Simulation summary

Q: What does r2SCAN+rVV10 give for a 6-layer stack of WS2 in AbA CaC AbA BcB CaC AbA stacking (sites lettered from the bottom, anions in capitals) (remark: not checked against measurements)?
A: The layer-projected weight of the valence band maximum (VBM) on layer 6 from the bottom is 14 %, the E_CBM(0.53 Γ→K) − E_vac (top side) is -4.230 eV, the fraction of the CBM state localized on layer 1 from the bottom is 13 %, the fraction of the CBM state localized on layer 2 from the bottom is 41 %, the fraction of the CBM state localized on layer 3 from the bottom is 30 % and the fraction of the CBM state localized on layer 4 from the bottom is 12 %.